Computed values

Within r2SCAN+rVV10, the reaction As-Se + HF → As-F + H-Se of one molecule with one As-Se bond in amorphous phase of As2Se3 (one representative site, d(As–Se) = 2.41 Å, ∠As–Se–As = 94°, attacked As bound to 3 Se, leaving Se to 2 As) (remark: this method missed its lab check on reaction energies; a learned potential made the glass) is found to have a Gibbs energy of reaction Δ_rG (25 °C, all partial pressures 1 bar) of 0.78 eV, a Gibbs energy of reaction Δ_rG (400 °C, all partial pressures 1 bar) of 1.26 eV and a Gibbs energy of reaction Δ_rG (900 °C, all partial pressures 1 bar) of 1.87 eV. The reaction Si-CH3 + CH3OH → Si-OCH3 + CH4 of one molecule with one Si-CH3 bond in organosilicate glass (SiCOH) with one methyl group to three Si (modelled as Si30C10O55H30) (at one 1.83 Å bond picked as typical, with the attacked Si bonded to O at 1.61, O at 1.63, O at 1.65 and C at 1.83 Å, and the leaving C to 3 H and 1 Si at angles of 110°, 111° and 112° to the bond) was studied in r2SCAN+rVV10 (remark: this method missed its lab check on reaction energies; the glass is a bond-switching model), where its ΔG_r (byproduct removed to the gas phase, T = 25 °C, p_i = 1 bar for every gas) equals -1.18 eV, its ΔG_r (byproduct removed to the gas phase, T = 400 °C, p_i = 1 bar for every gas) equals -1.09 eV and its ΔG_r (byproduct removed to the gas phase, T = 900 °C, p_i = 1 bar for every gas) equals -0.96 eV. Within r2SCAN+rVV10, the reaction Si-N + H2 → Si-H + H-N of one molecule with one Si-N bond in amorphous phase of Hf2Si2O5N2 (attack at Si bearing 3 O and 1 N, on one 1.78 Å bond picked for its low-lying product, the leaving N shared by 3 Si at 116° and 120° to the bond) (remark: this method missed its lab check on reaction energies; a learned potential made the glass; the search is unsure in glasses with a metal) is found to have a Gibbs energy of reaction Δ_rG (25 °C, all partial pressures 1 bar) of -0.66 eV, a Gibbs energy of reaction Δ_rG (400 °C, all partial pressures 1 bar) of -0.17 eV and a Gibbs energy of reaction Δ_rG (900 °C, all partial pressures 1 bar) of 0.50 eV.